| crystal | space group | system | theory | remark | a_iso(²⁷Al) [MHz] | ²⁷Al dipolar hyperfine coupling b (A∥ = a_iso + 2b) [MHz] |
|---|---|---|---|---|---|---|
| alpha-Al2O3 | R-3c | Ge-vacancy pair (Ge_{Al}–Vac_{O}), charge -2, spin 1/2, about C1 symmetry, nucleus: Al with 5 O at 1.84 to 2.03 Å, 2.68 Å from the atom with the most spin | HSE06 | the isotropic part lacks core polarization | 69.5 | 5.54 |
| wurtzite AlN | - | H-N pair (H_{i}–N_{i}), charge -1, spin 1/2, about Cs symmetry, nucleus: Al with 5 N at 1.92 to 1.99 Å, 1.94 Å from the atom with the most spin, mean of 2 alike | r²SCAN on HSE06 geometries | this charge is never the stable one; the isotropic part lacks core polarization | -21.7 | 2.21 |